At the transition-state theory on HSE06-D3(BJ)//r2SCAN+rVV10 with a CCSD(T) cluster correction level, the reaction O-SiHCl2* + H2O → O-SiCl2(OH)* + H2 (co-reactant's ligand exchange; following O-H* + SiHCl3 → O-SiHCl2* + HCl; the grafted Si is bonded to one O of the surface) on SiO2(101) (α-cristobalite, 4.9 single silanols/nm²) (periodic cell with a 1.63 nm² cross section) (remark: r2SCAN+rVV10 missed its lab check on barriers) shows a decadic logarithm of the unimolecular rate constant (s⁻¹) for reaction of the adsorbed complex at 300 °C of -1.9 and a decadic logarithm of the unimolecular rate constant (s⁻¹) for reaction of the adsorbed complex at 400 °C of 0.0.

According to TASK on r2SCAN geometries, Nb-doped rutile GeO2 (P42/mnm) with 4.17% of the Ge sites substituted (1.5×10²¹ cm⁻³) (periodic charge-neutral doping, pristine r2SCAN lattice constants, SOC not included) (remark: not checked against measurements; one dopant per cell can't show mixed charge states) has a ratio of free-carrier concentration in the host bands to dopant concentration of 0.00.

According to HSE06 hybrid DFT, the Hf–Hf complex (Hf_Al–Hf_Al) in alpha-aluminum oxide in #167 (charge -1, spin 1/2, about Ci symmetry, nucleus: O with 2 Al at 1.74 to 1.83 Å and 2 Hf at 2.09 to 2.11 Å, 2.09 Å from the atom with the most spin, mean of 2 alike) has a ¹⁷O isotropic hyperfine coupling constant of 0.34 MHz, an anisotropic ¹⁷O hyperfine coupling constant b (A∥ = a + 2b) of -3.84 MHz, a ¹⁷O quadrupolar coupling constant CQ of -2.13 MHz, an asymmetry parameter of the electric-field-gradient (EFG) tensor of 0.54, a Voronoi spin population of the atom of 0.054 electrons and a l = 1 component of the spin population in the atom's PAW sphere of 0.014 electrons.

At the harmonic transition-state theory on rev-vdW-DF2 level, the reaction TiBr4* + SiI3* → TiBr3* + SiBrI3* on Si/Ti-terminated C54-TiSi2(131) (axes a < b < c) (remark: this method missed its lab check on barriers; a reactant or product has no intact minimum; further bonds break past the saddle) shows a log10 of the site-normalized forward rate constant in s⁻¹ at unit coverages, 200 °C of 1.8, a log10 of the site-normalized forward rate constant in s⁻¹ at unit coverages, 300 °C of 3.7 and a log10 of the site-normalized forward rate constant in s⁻¹ at unit coverages, 400 °C of 5.0.

According to r2SCAN+rVV10 with HSE06 band edges, an interstitial W atom in monoclinic BiSbTe3 in #10 (atomically ordered alloy) (remark: an unsure finite-size correction; a lower state may be missing; unreliable, as a larger cell changes the relaxation energy greatly; this method missed its lab check on levels) has a lattice reorganization energy λ (e⁻ capture, initial q = +1) of 0.14 eV.

According to B3LYP-D4/C-PCM with no outer waters, aqueous [Mn(C5H7O2)(H2O)4]²⁺ (octahedral, quintet, ligand bound by 2 carbonyl O; ligand, in any protonation state: acetylacetonate) has a largest harmonic wavenumber of 3824 cm^-1.

According to PBEsol ΔSCF on HSE06 geometries, a Ga atom (bonded to 6 O at 1.89 to 2.29 Å; 3.3 Å from the defect's centre; 0.2 Å into the amorphous InGaZn4O7 from the interface) at an O vacancy with added NH (charge +6; 1.6 Å into the amorphous InGaZn4O7 from the interface) in a stack of a-HfO2/a-InGaZn4O7 stack (remark: atoms' shifts narrowly missed their lab check; one small model of the interface; includes a wider rearrangement of the stack; an unsure alignment; atoms move off their sites; the passivant doesn't stay bonded at the defect) has a Ga 2p CLS vs. mean BE inside defect-free a-InGaZn4O7 of 0.21 eV, an initial-state component of the Ga 2p binding-energy shift, referenced to the average peak position inside the pristine a-InGaZn4O7 of 0.26 eV and a final-state term in ΔEB(Ga 2p), taking the interior mean of the defect-free amorphous InGaZn4O7 as zero of -0.05 eV.

According to ωB97M-V/SMD//B3LYP-D4 with no outer waters and a literature proton hydration energy, the aqueous half-reaction [Ce(C2H6O7P2)(H2O)7]²⁺ + e⁻ ⇌ [Ce(C2H6O7P2)(H2O)6]⁺ + H2O (ligand, in any protonation state: 1-hydroxyethane-1,1-diphosphonate) (remark: this method missed its lab check; the method's mean absolute error on like measurements is 0.49 V) has a standard reduction potential vs. SHE of 2.16 V.

According to optB88-vdW on rev-vdW-DF2 geometries, an ordered monolayer of the alcohol C10H5F17O (R-OH → RO* + ½ H2, R = 1H,1H,2H,2H-perfluorodecyl) on bare W(110) (2.83 molecules per nm², 1 per cell) (remark: this kind of calculation missed its lab check; such changes were mostly too negative; noisy by about 0.05 eV) has a work function change upon coating of -0.74 eV.

At the r2SCAN meta-GGA level, Y-substituted GaAs (F-43m, 1.56% Y occupancy on the Ga site, 3.4×10²⁰ cm⁻³) (periodic charge-neutral doping, pristine r2SCAN lattice constants, SOC not included) (remark: not checked against measurements) shows a mean energy of the Y d level in the conduction band relative to the VBM of 2.22 eV, a minimum energy E_min of the Y d-derived band in the CB (vs. VBM) of 2.09 eV, a top of the Y d states in the conduction band, measured from the valence band maximum of 2.38 eV, an occupancy of the Y d level in the conduction band of 0.0 % and an Y site-projected character of the CB-resonant Y d state of 33 %.

At the r2SCAN+rVV10//rev-vdW-DF2 level, SiH2I2 adsorbed on Ni-terminated δ-Ni2Si(100) (axes b < a < c) precovered with 2.9 PF3 per nm² (1.05 nm² cell) (remark: the same calculation in rev-vdW-DF2 missed its lab check on clean surfaces; the layer rearranges into a higher form than its reference, and a lower one may exist; a pose with a barely broken bond is lower; an adsorbate has partly split; an adsorbed state may be short-lived; it may split as it lands) shows an adsorption energy E_ads (negative = bound) of -2.43 eV and a change in adsorbate binding energy from the clean surface (positive = weakened, negative = strengthened) of 0.42 eV.

At the harmonic transition-state theory on RPBE//rev-vdW-DF2 level, the elementary step Rh(acac)(CO)2* → Rh(CH3C(O)CHC(CH2)O)(CO)2* + H* on CO-precovered Rh(211) (7.3 CO/nm²) (1.78 nm² cell, acac: acetylacetonate) (remark: the barrier may be too high, as the path starts above the reactants' lowest state; may be too fast, as any rise to the separated fragments isn't counted; the reactant is unbound in this method, so this means little) shows a lg(k_fwd/s⁻¹) at 200 °C of 3.9, a lg(k_fwd/s⁻¹) at 300 °C of 5.3 and a lg(k_fwd/s⁻¹) at 400 °C of 6.3.

According to r2SCAN meta-GGA, zinc at the coherent interface between Ir(111) and Ru(0001) (Γ = 1/0.77 atoms/nm², 1:1 interface supercell, twisted by 0°, Ru lattice strained 0.5% and 0.5%) (remark: not checked against measurements; an idealized interface, with no sites tried inside the Ru) has a minimum segregation energy over all sites, relative to a substitutional site in bulk Ir (negative if bound) of -0.01 eV.

At the HSE06 hybrid DFT level, Mg on In's site next to N on O's site in bixbyite In2O3 in Ia-3 (charge +1, spin 1/2, on the In site with 6 O at a mean 2.19 Å, about C1 symmetry, nucleus: In with 5 O at 2.08 to 2.20 Å, 3.06 Å from the atom with the most spin) (remark: the isotropic part lacks core polarization) shows a ¹¹⁵In HFC tensor principal value closest to zero of -19.6 MHz, a ¹¹⁵In A-tensor principal component (middle in magnitude) of -23.4 MHz and an A(¹¹⁵In) principal value (largest in magnitude) of -24.0 MHz.

At the r2SCAN meta-GGA level, the Ge–Mn complex (Ge_Ga–Mn_Ga) in gallium nitride (most favourable atomic arrangement for each defect charge) (remark: the pair may not be bound; not checked against measurements) shows a (+2/+1) charge transition level above the VBM of 0.41 eV, a ∂(ε(+2/+1) − E_VBM)/∂P of 4 meV/GPa and a pressure coefficient of the (+2/+1) transition level relative to the conduction band, as depth below the CBM of 32 meV/GPa.

At the DFT-LDA level, polar orthorhombic (Pca2_1) Hf0.5Zr0.5O2, Ga on 3.12% of cation sites, Sc on 3.12% of cation sites, compensating O vacancies on 1.56% of O sites (cell and ions relaxed to zero stress, single Hf15Zr15GaScO63 SQS cell, single-domain state, 1 along the long axis, 3 along P measured from the fluorite phase) (remark: not checked against measurements) shows a piezoelectric charge constant d33 of -2.4 pm/V, a piezoelectric charge constant d31 of -0.5 pm/V, a piezoelectric charge constant d32 of -2.4 pm/V, a piezoelectric charge constant d15 of -1.4 pm/V, a piezoelectric charge constant d24 of 10.6 pm/V and an effective piezoelectric coefficient d33,f of a clamped film along c of -3.40 pm/V.